DFT results

| formula | system | theory | remark | ΔE of ligand uptake [eV] |
|---|---|---|---|---|
| LaF3 surface with (0001) orientation | reaction La(CH3CN)* + CH3CN(g) → La(CH3CN)2* at a top La atom (originally bonded to 9 F), 1.33 nm² slab cell | r²SCAN+rVV10 | not checked against measurements; a state may be metastable | -0.09 |
| α-AlF3(01-12) at its sixfold site | reaction Al(OH)2* + F* + H2O(g) → Al(OH)3* + HF(g) at a top Al atom (originally bonded to 6 F), 1.92 nm² cell | r²SCAN+rVV10 | not checked against measurements; a state may be metastable | 0.15 |